DFT results

According to r²SCAN, Zr3GaN (space group Cmcm) has a formation energy of -1.19 eV/atom.
According to r²SCAN+rVV10 with HSE06 band edges, monolayer MgPSe3 stacked on monolayer ZrSeS (remark: this method failed a lab check: barrier for holes) has a hole barrier from the lower sheet into the upper of 0.368 eV.
At the HSE06 with spin–orbit coupling level, the In0.25Ga0.75As/Al0.4375Ga0.5625As0.75Sb0.25 heterojunction on a (001) GaAs substrate shows an electron barrier from the first layer into the second of 0.574 eV, a hole barrier from the first layer into the second of -0.0705 eV, a calculated first layer's gap of 0.950 eV and a calculated second layer's gap of 1.45 eV.
According to r²SCAN+rVV10 with HSE06 band edges, I41/a SrMoO4(101) on Fm-3m SrF2(111) has a valence offset (film less substrate) of 2.47 eV and a conduction offset (film less substrate) of -1.42 eV.
According to r²SCAN+rVV10 with HSE06 band edges, Pnma YScO3(001)/P63/m Si3N4(10-10) has a valence offset (film less substrate) of -1.76 eV and a conduction offset (film less substrate) of -1.24 eV.
At the r²SCAN+rVV10 with HSE06 band edges level, Bi2Te3 on In2Se3-down shows an electron barrier from the lower sheet into the upper of -1.03 eV.
According to r²SCAN+rVV10, P-3m1 La2O2Se(0001) deposited on P42/mnm SnO2(110) has a work of separation of 1.47 J/m², a shortest distance across of 2.03 Å and an interface dipole of -1.87 eV.
At the r²SCAN+rVV10 with HSE06 band edges level, P42/nmc HfO2(001)/F-43m BN(100), lattice match 2 shows a valence offset (film less substrate) of -1.94 eV and a conduction offset (film less substrate) of -1.43 eV.
At the r²SCAN+rVV10 level, GeBi2Te4 on MoSe2 shows a binding energy of 15.6 meV/Å², a spacing of 3.58 Å and an interface dipole of -0.0263 eV.
According to r²SCAN, Aurivillius-phase BaBi2Ta2O9 (space group I4/mmm) has a density of 9.18 g/cm³, an energy above competing phases of 17 meV/atom and a cohesive energy of 5.99 eV/atom.
According to r²SCAN+rVV10, the GeO2(0001) (quartz type)/Au(111) interface (remark: this method failed a lab check: a work of adhesion's change between two substrates) has a work of separation of 0.420 J/m², a work of adhesion (at most twice the metal's surface energy) of 0.424 J/m² and a contact angle of 131 degrees.
At the r²SCAN+rVV10 level, Fm-3m KBr(100) on P63mc CdS(10-10) shows a work of separation of 0.313 J/m², a shortest distance across of 2.85 Å and an interface dipole of -1.53 eV.
At the r²SCAN+rVV10 level, Cmcm Hf3AlN(001) deposited on P63/mmc InGaO3(0001) shows a shortest distance across of 2.02 Å and an interface dipole of -0.407 eV.
At the r²SCAN+rVV10 with HSE06 band edges level, the HfO2(110) (polar orthorhombic hafnia type)/Hf(0001) interface shows an electron barrier of 1.44 eV. Experiment gives Hf on HfO2 a Schottky barrier for electrons of 2.15 eV (passive or anodic film on its parent metal, in electrolyte, internal photoemission).
At the r²SCAN+rVV10 level, Pm-3m NbO(110) on I-42d AgInS2(101) shows a shortest distance across of 2.38 Å and an interface dipole of -2.80 eV.
According to r²SCAN+rVV10, Fm-3m TiN(100) deposited on R-3m AgInO2(01-12) has a shortest distance across of 1.85 Å and an interface dipole of -1.59 eV.